DFT results

MgLa2Co2 (010) in C2/m, film thickness 11.4 Å
functional: DFT-r2SCAN
mean nearest-neighbour distance: 2.498 angstrom
film thickness measured between the outermost atomic centers: 9.415 angstrom
shortest interatomic distance: 2.190 angstrom

SrNiAl2 (11-20) in R3m, film thickness 10.5 Å
functional: DFT-r2SCAN
mean nearest-neighbour distance: 2.562 angstrom
film thickness measured between the outermost atomic centers: 9.386 angstrom
shortest interatomic distance: 2.355 angstrom

LuAu4 (101) in I4/m, film thickness 10.5 Å
functional: DFT-r2SCAN
mean nearest-neighbour distance: 2.885 angstrom
film thickness measured between the outermost atomic centers: 9.697 angstrom
shortest interatomic distance: 2.834 angstrom

Ta2RuPt (001) in C2/m, film thickness 14.5 Å
functional: DFT-r2SCAN
mean nearest-neighbour distance: 2.686 angstrom
film thickness measured between the outermost atomic centers: 12.25 angstrom
shortest interatomic distance: 2.661 angstrom

L21 MnRu2Sn (110), film thickness 8.7 Å
functional: DFT-r2SCAN
remark: not the ground state
mean nearest-neighbour distance: 2.625 angstrom
film thickness measured between the outermost atomic centers: 7.051 angstrom
shortest interatomic distance: 2.563 angstrom

SrAl2Te4 (101) in P4/nbm, film thickness 7.7 Å
functional: DFT-HSE06
mean nearest-neighbour distance: 2.656 angstrom
film thickness measured between the outermost atomic centers: 7.061 angstrom
shortest interatomic distance: 2.450 angstrom

ScRuCoP2 (100) in I-4m2, film thickness 7.6 Å
functional: DFT-r2SCAN
mean nearest-neighbour distance: 2.320 angstrom
film thickness measured between the outermost atomic centers: 6.008 angstrom
shortest interatomic distance: 2.147 angstrom

La6AgGa in I4/mmm, (100) surface, 5.3 Å film
functional: DFT-r2SCAN
mean nearest-neighbour distance: 3.223 angstrom
film thickness measured between the outermost atomic centers: 3.143 angstrom
shortest interatomic distance: 3.133 angstrom

Ba6Pd2Zn (11-20) in P-31m, film thickness 11.8 Å
functional: DFT-r2SCAN
mean nearest-neighbour distance: 3.135 angstrom
film thickness measured between the outermost atomic centers: 10.40 angstrom
shortest interatomic distance: 3.033 angstrom

BeHgS2 in R3m, (11-20) surface, 9.3 Å film
functional: DFT-HSE06
mean nearest-neighbour distance: 2.168 angstrom
film thickness measured between the outermost atomic centers: 8.314 angstrom
shortest interatomic distance: 2.032 angstrom

VMoC (11-20) in P3m1, film thickness 4.4 Å
functional: DFT-r2SCAN
mean nearest-neighbour distance: 1.995 angstrom
film thickness measured between the outermost atomic centers: 3.082 angstrom
shortest interatomic distance: 1.957 angstrom

MgZrNi2Bi2 (110) in I-42d, film thickness 8.7 Å
functional: DFT-r2SCAN
mean nearest-neighbour distance: 2.584 angstrom
film thickness measured between the outermost atomic centers: 7.053 angstrom
shortest interatomic distance: 2.431 angstrom

Sc8C2O (110) in C2/m, film thickness 5.6 Å
functional: DFT-r2SCAN
mean nearest-neighbour distance: 2.170 angstrom
film thickness measured between the outermost atomic centers: 4.430 angstrom
shortest interatomic distance: 2.104 angstrom

NbWMo4 (010) in Cmm2, film thickness 6.7 Å
functional: DFT-r2SCAN
mean nearest-neighbour distance: 2.691 angstrom
film thickness measured between the outermost atomic centers: 4.697 angstrom
shortest interatomic distance: 2.650 angstrom

WMo2Se3Te3 in Cm, sheet, 1 layer
functional: HSE06+D3
mean nearest-neighbour distance: 2.573 angstrom
vertical distance between the top and bottom atoms: 3.792 angstrom
a: 3.378 angstrom
b lattice parameter: 17.49 angstrom

ordered RuGe0.5Sn0.5 (110) in P4/mmm, film thickness 8.7 Å
functional: DFT-r2SCAN
mean nearest-neighbour distance: 2.597 angstrom
film thickness measured between the outermost atomic centers: 7.061 angstrom
shortest interatomic distance: 2.524 angstrom

ScZrSnC in P63mc, (10-10) surface, 11.6 Å film
functional: DFT-r2SCAN
mean nearest-neighbour distance: 2.446 angstrom
film thickness measured between the outermost atomic centers: 10.42 angstrom
shortest interatomic distance: 2.155 angstrom

bismuth oxysulphide (100) in Pnnm, film thickness 5.7 Å
functional: DFT-HSE06
mean nearest-neighbour distance: 2.263 angstrom
film thickness measured between the outermost atomic centers: 6.120 angstrom
shortest interatomic distance: 2.100 angstrom

FeGeOS (010) in P212121, film thickness 3.6 Å
functional: DFT-PBEsol
mean nearest-neighbour distance: 1.926 angstrom
film thickness measured between the outermost atomic centers: 2.550 angstrom
shortest interatomic distance: 1.785 angstrom

dinickel silicide (111) in Fm-3m, film thickness 12.1 Å
functional: DFT-r2SCAN
mean nearest-neighbour distance: 2.252 angstrom
film thickness measured between the outermost atomic centers: 10.17 angstrom
shortest interatomic distance: 2.211 angstrom

CuCoS2, (11-20) surface slab, ≈12-Å-thick layer with the outermost Co substituted by Zn, indices in the ordered crystal's lattice basis
functional: DFT-PBEsol
mean nearest-neighbour distance: 2.150 angstrom
vertical distance between the top and bottom atoms: 10.03 angstrom
distance from a substituted site to the nearest host atom in the film: 2.283 angstrom

PtNiF2 (11-20) in R-3m, film thickness 4.2 Å
functional: DFT-r2SCAN
mean nearest-neighbour distance: 2.040 angstrom
film thickness measured between the outermost atomic centers: 3.074 angstrom
shortest interatomic distance: 1.842 angstrom

YPd2Sb, (11-20) surface slab, ≈11-Å-thick layer with the outermost Pd substituted by Ni, indices in the ordered crystal's lattice basis
functional: DFT-PBEsol
mean nearest-neighbour distance: 2.678 angstrom
vertical distance between the top and bottom atoms: 9.117 angstrom
distance from a substituted site to the nearest host atom in the film: 2.535 angstrom

TaZn3 in P63/mmc, (0001) surface, 11.1 Å film
functional: DFT-r2SCAN
mean nearest-neighbour distance: 2.639 angstrom
film thickness measured between the outermost atomic centers: 9.527 angstrom
shortest interatomic distance: 2.596 angstrom